1. Heusler AlHfNi2 (Fm-3m, cubic), compare: structure: BEEF-vdW against the same structure relaxed again energy above the lower-energy structure in the trial report (BEEF-vdW) -7 meV atom⁻¹